We ran hybrid DFT (HSE06) on Pb replacing Al (site 2 of 5) in YAl$_5$N$_6$ in P3m1 (on 1 of 15 sublattice sites) and found that its theoretical E$_{LUMO}$ − E$_{HOMO}$ is 1.041 eV, its total spin moment per cell is 1 μB and its max. atomic spin moment m$_s$ is 0.195 μB.
When neutral F at an interstitial site in WMoS$_2$Se$_2$ in P$\bar{6}$m2 (24-atom simulation cell) is calculated with DFT-LDA, the theoretical E$_{LUMO}$ − E$_{HOMO}$ is 0.000 eV.
When Ge replacing In in InBP$_2$ in P$\bar{4}$m2 (on 1 of 8 sublattice sites) is calculated with DFT (PBE), the theoretical E$_{LUMO}$ − E$_{HOMO}$ is 0.000 eV.
When Ge replacing Si (site 1 of 2) in NaSi (sodium silicide) in C2/c (on 1 of 16 sublattice sites) is calculated with DFT (PBE), the theoretical E$_{LUMO}$ − E$_{HOMO}$ is 1.127 eV.
When a neutral Pb monovacancy in PbCdTe$_2$ in R$\bar{3}$m (28-atom simulation cell) is calculated with PBEsol0, the theoretical E$_{LUMO}$ − E$_{HOMO}$ is 0.862 eV.
We ran PBE0@PBE on C replacing N (site 2 of 8) in Ge$_5$SiN$_8$ in Pm (on 1 of 16 sublattice sites) and found that its theoretical E$_{LUMO}$ − E$_{HOMO}$ is 2.429 eV, its total spin moment per cell is 1 μB and its max. atomic spin moment m$_s$ is 0.241 μB.
We ran DFT (r2SCAN) on W replacing Bi (site 1 of 6) in Bi$_2$TeSe in P3m1 (5.56% W-doped) and found that its theoretical E$_{LUMO}$ − E$_{HOMO}$ is 0.000 eV.
We ran vdW-DF on a neutral As monovacancy (next to 1 Al and 3 Ga) in Ga$_2$AlAs$_3$ in P3m1 (24-atom simulation cell) and found that its theoretical E$_{LUMO}$ − E$_{HOMO}$ is 0.000 eV.
We ran DFT (PBE) on Al replacing Sn (site 4 of 6) in Sn$_3$Si$_4$ in R3m (16.7% Al-doped) and found that its theoretical E$_{LUMO}$ − E$_{HOMO}$ is 0.000 eV.
We ran TPSS on a neutral Bi vacancy (site 2 of 6) in Bi3Te2Se in P3m1 (36-atom cell) and found that its theoretical E$_{LUMO}$ − E$_{HOMO}$ is 0.000 eV.
When a neutral O interstitial in In4Sb3As in P-43m (32-atom cell) is calculated with DFT-LDA, the theoretical E$_{LUMO}$ − E$_{HOMO}$ is 0.000 eV.
When Sn replacing Al (site 2 of 2) in Al$_2$GaP$_3$ in P3m1 (on 1 of 8 sublattice sites) is calculated with DFT (PBE), the theoretical E$_{LUMO}$ − E$_{HOMO}$ is 0.000 eV.
We ran DFT (PBEsol) on In$_6$As$_5$Sb in Pm and found that its theoretical E$_{LUMO}$ − E$_{HOMO}$ is 0.000 eV.
We ran DFT (PBEsol) on N replacing C in TaNbC in C2/m (+1.5% biaxial strain in the (11$\bar{2}$0) plane, 1/8 doping) and found that its theoretical E$_{LUMO}$ − E$_{HOMO}$ is 0.000 eV.
When a neutral Si monovacancy in ZrSiS (zirconium silicon sulfide) in P4/nmm (24-atom simulation cell) is calculated with LAK, the theoretical E$_{LUMO}$ − E$_{HOMO}$ is 0.000 eV.
When Sn replacing Ge in vacancy-ordered double perovskite cesium hexachlorogermanate (on 1 of 4 sublattice sites) is calculated with PBEsol0, the theoretical E$_{LUMO}$ − E$_{HOMO}$ is 4.328 eV.
We ran PBE+D3(BJ) on Hg replacing In (next to 1 In and 3 Te) in In$_3$GaTeSe$_3$ in P3m1 (on 1 of 12 sublattice sites) and found that its theoretical E$_{LUMO}$ − E$_{HOMO}$ is 0.000 eV.
When the neutral Sb self-interstitial in In$_5$P$_4$Sb in I$\bar{4}$ (30-atom simulation cell) is calculated with PBE+D3(BJ), the theoretical E$_{LUMO}$ − E$_{HOMO}$ is 0.000 eV.
When Te replacing Cl (site 2 of 2) in Mg$_4$AsCl$_5$ in P31m (on 1 of 15 sublattice sites) is calculated with PBE0@PBE, the theoretical E$_{LUMO}$ − E$_{HOMO}$ is 2.249 eV, the total spin moment per cell is 1 μB and the max. atomic spin moment m$_s$ is 0.344 μB.
We ran HSEsol on stannite CZTS and found that its theoretical E$_{LUMO}$ − E$_{HOMO}$ is 0.941 eV.
We ran PBE+D3(BJ) on N replacing S in MoSSe in P$\bar{6}$m2 (12.5% N-doped) and found that its theoretical E$_{LUMO}$ − E$_{HOMO}$ is 0.000 eV.
We ran HSE03 on a neutral Sb-on-Ga antisite in GaBSb2 in P-4m2 (64-atom cell) (remark: doubtful: the step to a band edge, which was taken from another method's bands, may not hold here) and found that its theoretical E$_{LUMO}$ − E$_{HOMO}$ is 0.000 eV.
When a neutral Mo monovacancy (site 3 of 4) in Mo$_4$SSe$_7$ in Cm (24-atom simulation cell) is calculated with HSE03 (remark: doubtful: the step to a band edge, which was taken from another method's bands, may not hold here), the theoretical E$_{LUMO}$ − E$_{HOMO}$ is 0.000 eV.
When AlIn$_3$NSb$_3$ in R3m ((0001) biaxial strain ε$_∥$ = +1.2%, ordered-cell indexing) is calculated with PBE+D3(BJ), the theoretical E$_{LUMO}$ − E$_{HOMO}$ is 0.000 eV.